Simulation summary

amorphous InGaZnO4 (cooled at 270 K/ps), O atom (bonded to 2 Ga; 3.86 Å from the defect) at an O vacancy holding one H (charge -1; as H on metal; the missing O was bonded to 1 In, 1 Ga and 1 Zn; nearest metals Zn at 1.5 Å, Ga at 2.0 Å, In at 2.8 Å, In at 3.2 Å and Ga at 3.3 Å)
functional: r2SCAN meta-GGA
remark: not checked against measurements; a learned potential made the glass; it may ionize in a larger cell; metals trap two of the electrons, and in HSE06 such forms are almost never as stable as charge +1; without the cell's charged background, about 0.2 eV higher per unit of positive charge; with the core hole its sign may differ
initial-state contribution to the O 1s binding energy shift from the average over O atoms in the defect-free film: -0.51 eV
O 1s binding energy shift in the initial-state approximation, relative to the same atom without the defect: -0.21 eV

Rh in #225, hop of a single Sb impurity into an adjacent Rh vacancy, hop length 2.69 Å, hop vector (0, 0.5, 0.5) in units of the lattice vectors a, b, c
functional: PBEsol + a wind-force scattering model
remark: the same calculation in r2SCAN missed its lab check; its sign is often wrong in transition metals
wind effective charge–resistivity product K for current along the hop direction (negative if the atom is pushed with the electrons): 85 micro-ohm cm

F occupying the oxygen site in amorphous 1:3:6 In-Ga-Zn oxide, O site originally coordinated by Ga (1.84 Å) and three Zn (1.99, 2.01 and 2.07 Å)
functional: HISS
remark: a learned potential made the glass; not checked against measurements; one site in one model
E_CBM - E(+1/-1): -0.31 eV

ordered Hf0.5Zr0.5O2 in #7, C atom occupying an O lattice site, polar orthorhombic phase, Hf and Zr in alternate (001) planes, charge -2, on the O site with 2 Hf at 2.12 to 2.24 Å and 2 Zr at 2.15 to 2.26 Å, atom: O with 2 Hf at 2.10 to 2.16 Å and 1 Zr at 2.12 Å, 4.2 Å from the defect
functional: HSE06 ΔSCF on r2SCAN geometries
remark: such values missed their lab check
ΔE_B(O 1s) relative to the same site in the perfect lattice: -0.52 eV
O 1s XPS chemical shift vs. the mean of all oxygen sites in the defect-free crystal: -0.76 eV

an O vacancy near the interface of amorphous HfO2 on amorphous In2O3, 1.3 Å into the amorphous In2O3 from interface 1, total charge +2, reaction: H in the O vacancy + H on a nearby anion → the vacancy + H2
functional: r2SCAN + transition-state theory with a kT/h prefactor
remark: one path at one site in one model; the reactants have a lower arrangement; not checked against measurements
log10 of the zero-point-energy-corrected forward reaction frequency in Hz (s⁻¹) at 125 °C: 8.4
log10 of the zero-point-energy-corrected forward reaction frequency in Hz (s⁻¹) at 400 °C: 10.5

3C-SiC crystal (F-43m) with 3.0×10²¹ phosphorus atoms per cubic centimeter incorporated on 6.25% of its carbon sites, neutral dopants on a regular lattice, r2SCAN cell of the dopant-free crystal, SOC off
functional: TASK on r2SCAN geometries
remark: the same calculation in HSE06 missed its lab check; the Fermi level is uncertain
E_F − E_VBM: 2.645 eV

the aqueous cleavage of the Si-N bond of Si(NH2)3-NHSi(NH2)3 (a cluster model of silicon nitride) by OH⁻, 3 further explicit waters, etchant at 1 mol/L, associative path
functional: LC-ωPBE-D3(BJ)/SMD//B3LYP-D4
remark: this method missed its lab check
Gibbs energy of the fourth transition state relative to the separated reactants (Si-N breaks and 2 H transfers, 25 °C): 64.1 kJ/mol
free energy of the product complex with respect to the isolated reactants at 25 °C: -12.8 kJ/mol

Ge (Fd-3m) with Bi on 1.85% of the Ge sites (8.1×10²⁰ cm⁻³), periodic array of neutral dopants, at the undoped r2SCAN lattice, no spin-orbit coupling, conduction band edge taken at L
functional: TASK on r2SCAN geometries
remark: the same calculation in HSE06 missed its lab check; the band edge that is followed isn't the host's outermost in this method
calculated bandgap shift of the undoped host with the same number of added electrons and a uniform compensating background: -0.014 eV

crystalline Si(001) with a nitrided SiO2 overlayer, Si atom (bonded to 1 O at 1.68 Å and 2 Si at 2.40 Å; 2.5 Å from the defect's centre; 1.3 Å into the Si from the interface) at a regular Si-Si bond with added H (charge -1; 1.2 Å into the Si from the interface) in a stack
functional: PBEsol ΔSCF on HSE06 geometries
remark: atoms' shifts narrowly missed their lab check; one small model of the interface; atoms move off their sites; the frozen core made Si's shifts 12% too large in test molecules
Si 2p core-level shift relative to the same atom in the defect-free structure: -0.94 eV
initial-state Si 2p binding energy shift relative to the same atom in the defect-free structure: -0.84 eV
final-state contribution to the Si 2p core-level shift relative to the same atom without the defect: -0.10 eV

aminated monoclinic HfO2(001), with 3.8 bridging NH2 and 3.8 bridging OH per nm², surface Hf atom (bonded to 5 O and N, and to O of the adsorbate; 1.3 Å below the adsorbate-free surface's top heavy atom) beside intact adsorbed acetic acid, coverage 0.95 per nm²
functional: PBEsol ΔSCF on r2SCAN+rVV10 geometries
remark: its lab check passed, but had no case like this; the surface is metastable, as it has a lower form; its calibration, in a metal, may not carry over; at best metastable, as a reacted form is lower; a bond of the surface opens; less sure for a transition metal in a compound
Hf 4f7/2 core ionization energy (relative to the vacuum level of the surface with no adsorbate, calibrated using one experimental peak): 20.33 eV

MoSi2 in I4/mmm, Pt on Si's site, rich limits set by the pure elements or spontaneous vacancies, ignoring other compounds
functional: RPBE on r2SCAN geometries
remark: not checked against measurements; may not be converged with the cell's size
Pt impurity formation energy in the Mo-rich limit, referenced to bulk Pt: 1.36 eV
Pt impurity formation energy in the Si-rich limit, referenced to bulk Pt: 2.05 eV

the gas-phase dissociative electron attachment e⁻ + AlMe2(acac) → AlMe2 + acac⁻, acac: acetylacetonato
functional: PBE0-D3(BJ)//ωB97X-D3(BJ)
remark: not checked against measurements
thermochemical threshold at 0 K: 3.05 eV

ScGe in #63, r2SCAN-optimized geometry with lattice parameters c < a < b
functional: HSE06 hybrid DFT
ballistic conductance per unit area across the (001) plane: 0.780 ×10¹⁵ S/m²
ballistic conductance per unit area across the (100) plane: 0.222 ×10¹⁵ S/m²
ballistic conductance per unit area across the (010) plane: 0.316 ×10¹⁵ S/m²
ballistic conductance per unit area across the (110) plane: 0.246 ×10¹⁵ S/m²
ballistic conductance per unit area across the (101) plane: 0.580 ×10¹⁵ S/m²
ballistic conductance per unit area across the (011) plane: 0.733 ×10¹⁵ S/m²

the reaction CH3OH* + F* → CH3O* + HF* on Mo(110) precovered with 10.7 F per nm², 1.12 nm² cell
functional: r2SCAN+rVV10//rev-vdW-DF2
remark: the same calculation in rev-vdW-DF2 missed its lab check on clean surfaces' barriers; the layer rearranges into a lower form than its reference; the layer rearranges into a higher form than its reference, and a lower one may exist; the layer has a lower arrangement that the search missed
transition-state energy relative to the separately adsorbed reactants: 0.61 eV

gaseous AlCl(NH2), name: amidochloroaluminium
functional: B2GP-PLYP-D3(BJ)//ωB97X-D3(BJ)
remark: not checked against measurements
vertical ionization energy: 8.31 eV
IE_ad: 7.27 eV
vertical first electron affinity: 1.18 eV
adiabatic electron affinity: 1.61 eV
negative-ion vertical detachment energy: 2.06 eV

amorphous In-Ga-Zn oxide (In:Ga:Zn = 4:2:3), O atom (bonded to 1 In and 2 Ga; 3.77 Å from the defect) at an O vacancy holding two H (charge +2; as one H on metal and a hydroxyl; the missing O was bonded to 3 In; nearest metals In at 2.0 Å, In at 2.2 Å, In at 2.2 Å, Ga at 3.0 Å and Zn at 3.1 Å)
functional: r2SCAN meta-GGA
remark: such values missed their lab check; a learned potential made the glass
oxygen-17 quadrupolar coupling C_Q: 4.56 MHz
η_Q: 0.43